First-principles data

HSE06 predicts that SrCaMg4N4 (C2/m) has a calculated least direct gap of 3.06 eV, a calculated band gap with spin-orbit coupling of 3.05 eV, a density of 3.41 g/cm³ and an energy above competing phases of 10 meV/atom.